According to derived from HSE06, and from the study of self-trapping (r²SCAN+rVV10, with the carrier's self-interaction removed), rhombohedral CsSbO3 [R-3, no. 148] has a calculated band gap minus the self-trapped hole level depth of 1.62 eV.
According to DFT (r2SCAN), trigonal AlSc7 [P-3m1, no. 164] (element: Al) has a surface energy of the most stable facet and termination of 1.20 J m-2, a Φ (lowest-energy face, lowest-energy termination) of 3.74 eV and a top-view Al coverage of the most stable facet of 24 %.
At the DFT (r2SCAN) level, Sc8NiRuPd5Hg [P4/nmm] shows an E_form of -0.73 eV/atom.
According to RPBE, the (0001) surface of hexagonal WSi2 [P6222] (remark: on (0001), nearest to Si and W, at a higher saddle than the lowest, with the bond at 1.21 Å) has a RPBE transition-state energy for N2 dissociation of 0.79 eV.